With r2SCAN, we obtain for one He atom captured by the Si monovacancy in trimolybdenum silicide in Pm-3n, #223 (He with 2 Mo and 4 Si neighbors, one Mo having left its site to become an antisite on the Si sublattice) a shortest He-Mo distance of 2.26 Å, a shortest He-Si distance of 2.70 Å and a distance of He from the nearest ideal Mo site (a vacated one) of 0.03 Å.